First-principles data

compound & space group & system & theory & volume per atom [Å³/atom] \\
\hline
CaAu₂GeS₂Se₂ & #5 & (100) in-plane biaxial strain of -2.4% & rev-vdW-DF2 & 24 \\
ThCr2Si2-type SmCo₂P₂ & - & [001] axis strained uniaxially by -0.8% & PBEsol & 14 \\
Sr₂Zn₄Ga₃Sn & #115 & 2 GPa & PBEsol & 20 \\
NbNiMo₄ & #65 & - & r2SCAN & 15 \\
Co₄Cu₃ & #166 & - & SevenNet-l3i5 (machine-learned potential) & 11 \\
LiBi2NbO6 & R3 & - & LDA & 13 \\
HfRe₂S₃Se₂Te & #8 & (001) in-plane biaxial strain of -2.4% & r2SCAN+rVV10 & 20 \\
AgAu₂InSb₂ & #115 & - & WC & 24 \\
Pd₈Sn₃ & #12 & [100] axis strained uniaxially by +4.5% & PBEsol & 16 \\
Ta₂P & #62 & - & OFR2 & 16 \\
SrRh₂S₆ & #162 & - & r2SCAN+SOC & 20 \\
MnCoN₂ & #122 & - & PBEsol & 9 \\